{"formula": "Sn3S5Se", "sg": "#156", "case": "+1.5% biaxial strain in the (0001) plane, other dimensions held", "xc": "PBE+D3(BJ)", "calculated smallest direct gap [eV]": 1.121}
{"formula": "NbS2", "case": "ultrathin sheet, +6% biaxial strain in its plane", "xc": "PBEsol", "density of states within about 0.2 eV of the Fermi level [states/eV per atom]": 1.018, "energy relative to the unstrained cell [meV/atom]": 94.96, "mean in-plane stress, positive in tension [N/m]": 7.205}
{"formula": "In2AlP2Sb", "sg": "#119", "xc": "PET-MAD-S 1.6 (machine-learned potential)", "volume [Å³/atom]": 26.5}
{"formula": "Ca2FeSi3", "sg": "#191", "xc": "PBE", "net magnetic moment [μB/atom]": 0.46}
{"formula": "PdNi3Ge2Si2", "sg": "#6", "xc": "MACE-MPA-0 (machine-learned potential)", "remark": "without LO-TO splitting", "highest zone-center phonon frequency [cm-1]": 331}
{"formula": "Ti3TaSi4", "sg": "#47", "xc": "MACE-MPA-0 (machine-learned potential)", "volume [Å³/atom]": 14.8}
{"formula": "ScRh6C2S2", "sg": "Pm", "xc": "PBE", "volume [Å³/atom]": 13.8}
{"formula": "WTi3Si4", "sg": "#25", "case": "at 6 GPa", "xc": "LDA", "density of states within about 0.2 eV of the Fermi level [states/eV per atom]": 0.493}
{"formula": "Hf4Zr3Sn", "sg": "Pmm2", "xc": "PBE", "density of states within about 0.2 eV of the Fermi level [states/eV per atom]": 0.907}
{"formula": "InCu7O4", "sg": "#12", "xc": "r²SCAN", "formation energy [eV/atom]": -0.49}
{"formula": "Co3Ni4Cu3", "sg": "#156", "case": "+1% biaxial strain in the (0001) plane", "xc": "PBEsol", "volume [Å³/atom]": 10.8}
{"formula": "Nb3AlC2", "sg": "#194", "case": "-1% biaxial strain in the (0001) plane", "xc": "PBEsol", "density of states within about 0.4 eV of the Fermi level [states/eV per atom]": 0.260, "energy relative to the unstrained cell [meV/atom]": 3.720, "mean in-plane stress, positive in tension [GPa]": -4.505}
{"formula": "face-centered cubic Nb", "xc": "optB86b-vdW", "remark": "doubtful: the cell is unstable against strain in DFT", "elastic constant C11 [GPa]": -19.75, "elastic constant C12 [GPa]": 271.3, "elastic constant C44 [GPa]": -60.17}
{"formula": "Rb2PbCdCl6", "sg": "#123", "xc": "PBE", "calculated band gap [eV]": 1.00}
{"formula": "ordered In0.5Sc0.5N", "sg": "#160", "xc": "PBE", "calculated smallest direct gap [eV]": 1.420}
{"formula": "RbLaRu2O6", "sg": "#123", "xc": "MACE-MPA-0 (machine-learned potential)", "elastic constant C44 [GPa]": 63.99, "Poisson's ratio (Hill average)": 0.350, "longitudinal speed of sound in a polycrystal [km/s]": 6.082, "transverse speed of sound in a polycrystal [km/s]": 2.918, "elastic Debye temperature [K]": 416.6}